Calculations on C8H5ClN2O6 (P-1) with r2SCAN+rVV10 yield an E(VB) − E(VB−1) of 0.00 eV.
With DFT-r2SCAN, we obtain for La2Ni4InSn3 (P-4m2) a L* of 72, an a* of 3, a b* of 5 and a CIELAB chroma C* of 5.
With DFT-r2SCAN, we obtain for ordered LaGa0.5Al1.5 (Fmmm) a L* of 74, an a* of 0.00, a b* of -3 and a CIELAB chroma C* of 3.
Calculations on K2HAsO4·6H2O (Cc) with DFT-r2SCAN yield an incompressibility of 25 GPa.
Calculations on CoZnGa (Pmmm) with DFT-r2SCAN yield an electronic DOS at the Fermi energy of 0.25 per eV per atom.
With r2SCAN+U, we obtain for C-type chromium(III) metaphosphate a stiffness matrix element C11 of 147 GPa, a stiffness matrix element C12 of 40.0 GPa, a stiffness matrix element C13 of 20.9 GPa, a stiffness matrix element C22 of 127 GPa, a stiffness matrix element C23 of 35.4 GPa and a stiffness matrix element C33 of 108 GPa.
With DFT-r2SCAN, we obtain for Hf4Ni3As8 (P-4m2) an electronic DOS at the Fermi energy of 0.26 per eV per atom.
Calculations on Ce3PrNd2N6 (C2/m) with DFT-HSE06 (remark: 4f levels left out) yield a calculated energy band gap of 0.00 eV.
With DFT-r2SCAN, we obtain for Sr2Al7Ge (P4mm) a number of electrons in occupied 3p states per Al atom of 2.3, a barycentre of the filled part of the Al 3p band referenced to the Fermi energy of -3.47 eV, a number of electrons in occupied 4s states per Ge atom of 1.4, a barycentre of the filled part of the Ge 4s band referenced to the Fermi energy of -9.27 eV, a number of electrons in occupied 4p states per Ge atom of 3.2 and a barycentre of the filled part of the Ge 4p band referenced to the Fermi energy of -3.64 eV.
With DFT-r2SCAN, we obtain for ZrIr (Cmcm) an average Zr Bader charge of 1.76 e and an average Ir Bader charge of -1.76 e.
Calculations on TlTaS4 (C2/c) with r2SCAN+rVV10 yield an average Tl Bader charge of 0.70 e, an average Ta Bader charge of 2.17 e and an average S Bader charge of -0.72 e.
Calculations on AcFePH (P4/nmm) with DFT-r2SCAN yield an orbital-resolved DOS at EF for Ac 6d (eV⁻¹ per Ac atom) of 0.13, an orbital-resolved DOS at EF for Ac 5f (eV⁻¹ per Ac atom) of 0.017, an orbital-resolved DOS at EF for Fe 3d (eV⁻¹ per Fe atom) of 0.17, an orbital-resolved DOS at EF for P 3p (eV⁻¹ per P atom) of 0.064 and an orbital-resolved DOS at EF for H 1s (eV⁻¹ per H atom) of 0.002.
Calculations on La6Ge2AsSe3 (C2/m) with r2SCAN+rVV10 yield a wavelength of the dip in R(λ) of 600 nm and a reflectance at the dip minimum of 28 %.
Calculations on CaCuIn6 (P4/mmm) with DFT-r2SCAN yield an electronic DOS at the Fermi energy of 0.31 per eV per atom.
With DFT-r2SCAN, we obtain for Ti10Sn3Bi3 (P-62m) a total DOS at the Fermi energy calculated with SOC of 0.60 per eV per atom.
Calculations on LaRh2Bi (R-3m) with DFT-r2SCAN yield a real part of the dielectric function at 633 nm of 3.2 and an optical dielectric constant (imaginary part, 633 nm) of 15.